Simulation summary

compound & symmetry & system & theory & remark & electron affinity (EA) [eV] \\
\hline
Sc2AlN3 & - & (10-10) film, about 8 Å thick ({211} on the underlying cubic axes), with Ga for the outermost Sc & r2SCAN+rVV10 & - & 5.21 \\
ZrSnS4 & P2/m, #10 & 2D form, layer count 1 & optB86b-vdW & - & 6.40 \\
InGaNAs (11-20) & P3m1, #156 & 5.6 Å slab & PBEsol & - & 4.68 \\
α-PtO2 & P-3m1, #164 & 2D form, 5L & WC & - & 5.83 \\
Pb2SeTe (11-20) & R-3m, #166 & 8.9 Å slab & PBEsol & - & 3.88 \\
KLiAu2S2 (010) & Amm2, #38 & 8.8 Å slab & HSE06@PBE & doubtful: the cells may differ in a second way, such as a distortion that only some of them made, so their differences needn't come from the stated change & 2.41 \\
AgInTe2 & R3m & (11-20) surface, 4.7 Å film & PBEsol & - & 3.88 \\
ilmenite-type ZnGeO3 (11-20) & R-3, #148 & 7.5 Å slab & r2SCAN & - & 4.88 \\